Calculated properties

- CHOH(ads) → HCO(ads) + H(ads) on RuAl(110) with mixed Al/Ru termination: harmonic transition-state theory on rev-vdW-DF2 (remark: this method missed its lab check on barriers; further bonds break past the saddle) log10 of the forward rate coefficient in s⁻¹ at 200 °C 7.5, log10 of the forward rate coefficient in s⁻¹ at 300 °C 8.6, log10 of the forward rate coefficient in s⁻¹ at 400 °C 9.3, lg(k_rev/s⁻¹) at 300 °C, site-normalised, unit coverages -0.1
- reaction Rh(acac)(cod)* → Rh(acac)* + cod* on Rh(211) precovered with 5.6 Al per nm², 1.78 nm² cell, acac: acetylacetonate, cod: 1,5-cyclooctadiene: harmonic transition-state theory on rev-vdW-DF2 (remark: this method missed its lab check on clean surfaces' barriers; it may split as it lands; may be too fast, as any rise to the separated fragments isn't counted) log10 of the forward rate coefficient in s⁻¹ at 200 °C 4.1, log10 of the forward rate coefficient in s⁻¹ at 300 °C 5.8, log10 of the forward rate coefficient in s⁻¹ at 400 °C 7.0
- decomposition of adsorbed CH2CNCCH to adsorbed CHCN and adsorbed CH2C on Co/Si-terminated CoSi2(110): harmonic transition-state theory on RPBE//rev-vdW-DF2 (remark: the barrier may be far too high, as the path may not begin at the reactant's lowest pose) log10 of the forward rate coefficient in s⁻¹ at 200 °C 1.3, log10 of the forward rate coefficient in s⁻¹ at 300 °C 3.5, log10 of the forward rate coefficient in s⁻¹ at 400 °C 5.1, lg(k_rev/s⁻¹) at 300 °C, site-normalised, unit coverages 3.3, log10 of the reactive sticking probability at 300 °C 0.0
- Ir(cycloocta-1,5-diene)(C5H5)_ads → Ir(cyclo[CCHCHCHCH])(cycloocta-1,5-diene)_ads + H_ads on the (100) facet of iridium, cod: 1,5-cyclooctadiene: harmonic transition-state theory on RPBE//rev-vdW-DF2 log10 of the forward rate coefficient in s⁻¹ at 200 °C 8.9, log10 of the forward rate coefficient in s⁻¹ at 300 °C 9.5, log10 of the forward rate coefficient in s⁻¹ at 400 °C 9.9, log10 of the reactive sticking probability at 300 °C -7.7
- Si3H8* → SiH3SiH2SiH2* + H* step on Ni-terminated δ-Ni2Si(100), indexed with b < a < c, at an Si precoverage of 13.4 nm⁻², 1.05 nm² cell: harmonic transition-state theory on rev-vdW-DF2 (remark: this method missed its lab check on clean surfaces' barriers; the surface itself rearranges) log10 of the forward rate coefficient in s⁻¹ at 200 °C 6.1, log10 of the forward rate coefficient in s⁻¹ at 300 °C 7.1, log10 of the forward rate coefficient in s⁻¹ at 400 °C 7.8, lg(k_rev/s⁻¹) at 300 °C, site-normalised, unit coverages -3.7, log10 of the reactive sticking probability at 300 °C -4.3
- reaction Ru(C6H6)(tmm)* → Ru(cyclo[CCHCHCHCHCH])(tmm)* + H* on Ru(0001) precovered with 7.5 NH per nm², 1.59 nm² cell, tmm: trimethylenemethane: harmonic transition-state theory on r2SCAN+rVV10//rev-vdW-DF2 (remark: the same calculation in rev-vdW-DF2 missed its lab check on clean surfaces' barriers; the layer has a lower arrangement that the search missed; the barrier may be too high, as the path starts above the reactants' lowest state; may be too fast, as any rise to the separated fragments isn't counted) log10 of the forward rate coefficient in s⁻¹ at 200 °C 6.7, log10 of the forward rate coefficient in s⁻¹ at 300 °C 7.8, log10 of the forward rate coefficient in s⁻¹ at 400 °C 8.6
- SiH2I2* dissociation into SiHI2* and H* on Si-terminated NbSi2(10-12) with 9.1 preadsorbed Cl atoms per nm², 1.53 nm² cell: harmonic transition-state theory on RPBE//rev-vdW-DF2 (remark: the surface itself rearranges; the layer rearranges into a lower form than its reference; it may split as it lands; the layer has a lower arrangement that the search missed; counts from the reactant's rearranged layer; the top may be too high, as its layer is in a higher form than the reactant's; the search may have missed a lower arrangement of the layer; may include a further rebuilding of the surface; the reactant is unbound in this method, so this means little) log10 of the forward rate coefficient in s⁻¹ at 200 °C -13.2, log10 of the forward rate coefficient in s⁻¹ at 300 °C -8.6, log10 of the forward rate coefficient in s⁻¹ at 400 °C -5.3
- the reaction SiCl2F2* → SiCl2F* + F* on Si/Ti-terminated Ti5Si3(0001): harmonic transition-state theory on r2SCAN+rVV10//rev-vdW-DF2 (remark: the same calculation in rev-vdW-DF2 missed its lab check on barriers; run without spin, with rev-vdW-DF2's change with spin added; the program warned about an electronic state; the barrier may be too low, as DFT didn't follow the whole path; it probably has a faster way to split) log10 of the forward rate coefficient in s⁻¹ at 200 °C 10.3, log10 of the forward rate coefficient in s⁻¹ at 300 °C 10.7, log10 of the forward rate coefficient in s⁻¹ at 400 °C 11.0, lg(k_rev/s⁻¹) at 300 °C, site-normalised, unit coverages -2.8, log10 of the reactive sticking probability at 300 °C 0.0